| formula | symmetry | method | ΔE_f [eV atom⁻¹] | experimental value |
|---|---|---|---|---|
| Os4Be2Si3 | Cmmm | r²SCAN | -0.37 | - |
| Rb2PdCr9S16 | P1 | r²SCAN | -1.07 | - |
| KFeTe2 | C2/c | r²SCAN | -0.63 | - |
| BiIrS | P213 | GGA-PBE | -0.24 | - |
| NiIr5Si2 | I422 | r²SCAN | -0.42 | - |
| Hf2ReB6 | P6/mmm | r²SCAN | -0.65 | - |
| rutile SnO2 | - | r²SCANh | -1.86 | formation enthalpy -581 kJ/mol (cassiterite, 298 K) |
| GdRhC6 | P6/mmm | r²SCAN | -0.17 | - |
| VBr4 | P-43m | r²SCAN+U+rVV10 | -0.76 | - |
| KSr2Cl5 | I4/mcm | r²SCAN+rVV10 | -2.74 | - |
| K2SrWO5 | P4/nmm | r²SCAN | -2.46 | - |
| Li5Ni3O8 | P-1 | r²SCAN | -1.55 | - |
| VSeCl | I4_1md | r²SCAN | -1.24 | - |
| LaCrN3 | C2/c | r²SCAN | -0.97 | - |
| FrBaCl3 | I4/mcm | r²SCAN+rVV10 | -2.65 | - |
| GaCrSe3 | R3m | r²SCAN+rVV10 | -0.76 | - |